First-principles data

formula  symmetry  method  lowest q = 0 optical phonon frequency ν_opt (minus sign if imaginary) [cm⁻¹]
TaMo2GeSi5  Cm  MACE-MPA-0 (machine-learned potential)  144.4